At the B2GP-PLYP-D3(BJ)//ωB97X-D3(BJ) level, gaseous BH3(NMe3) (name: trihydrido(trimethylamine)boron) (remark: not checked against measurements) shows a vertical ionization energy of 10.23 eV and an adiabatic ionization energy of 8.71 eV. At the CCSD(T)//ωB97X-D3(BJ) level, gaseous TaOF3 (name: trifluorooxotantalum) (remark: not checked against measurements) shows a vertical ionization energy of 12.99 eV, an adiabatic ionization energy of 12.06 eV, an adiabatic electron affinity of 0.94 eV and an anion vertical detachment energy of 2.23 eV. At the CCSD(T)//ωB97X-D3(BJ) level, gaseous SiHF3 (name: trifluorosilane) shows a vertical ionization energy of 14.59 eV and an adiabatic ionization energy of 12.94 eV. According to B2GP-PLYP-D3(BJ)//ωB97X-D3(BJ), gaseous Ru(CO)4(NH3) (name: amminetetracarbonylruthenium) (remark: not checked against measurements) has a vertical ionization energy of 8.04 eV, an adiabatic ionization energy of 7.09 eV, a vertical electron affinity of 0.42 eV, an adiabatic electron affinity (the anion is in loosely held pieces) of 1.25 eV and an anion vertical detachment energy (the anion is in loosely held pieces) of 2.71 eV. At the CCSD(T)//ωB97X-D3(BJ) level, gaseous 1,3,5-C6H3F3 (name: 1,3,5-trifluorobenzene) shows a vertical ionization energy of 9.94 eV and an adiabatic ionization energy of 9.61 eV. According to ωB97M-V//ωB97X-D3(BJ), gaseous Ir(SiH3)(CO)4 (name: tetracarbonyl(silyl)iridium) (remark: not checked against measurements) has a vertical ionization energy of 9.02 eV, an adiabatic ionization energy of 7.79 eV, an adiabatic electron affinity of 0.86 eV and an anion vertical detachment energy of 1.99 eV. At the PBE0-D3(BJ)//ωB97X-D3(BJ) level, gaseous CuCl(C2H4) (name: chloro(ethylene)copper) (remark: not checked against measurements) shows a vertical ionization energy of 9.40 eV, a vertical electron affinity of 0.18 eV, an adiabatic electron affinity of 0.57 eV and an anion vertical detachment energy of 1.37 eV. At the ωB97M-V//ωB97X-D3(BJ) level, gaseous SiHCl2Br (name: bromodichlorosilane) shows a vertical ionization energy of 11.18 eV and an adiabatic ionization energy of 10.72 eV. According to ωB97M-V//ωB97X-D3(BJ), gaseous SF4Br (name: bromotetrafluorosulfur) (remark: not checked against measurements; a species has a lower, rearranged form; the neutral has a lower form) has a vertical ionization energy of 10.90 eV, an adiabatic ionization energy (the cation is in loosely held pieces) of 8.41 eV, a vertical electron affinity of 2.55 eV and an adiabatic electron affinity of 4.90 eV. At the B2GP-PLYP-D3(BJ)//ωB97X-D3(BJ) level, gaseous ScCl (name: scandium monochloride) (remark: not checked against measurements; a ground state's spin is unsure; not a one-electron transition, so may not be a spectrum's first strong band) shows a vertical ionization energy of 6.51 eV. At the B2GP-PLYP-D3(BJ)//ωB97X-D3(BJ) level, gaseous N2H4 (name: hydrazine) shows a vertical ionization energy of 10.08 eV and an adiabatic ionization energy of 7.83 eV. At the r2SCAN-D4//ωB97X-D3(BJ) level, gaseous ZnCl2(py) (name: dichloro(pyridine)zinc) (remark: not checked against measurements; an electronic state is unsure) shows a vertical ionization energy of 9.55 eV.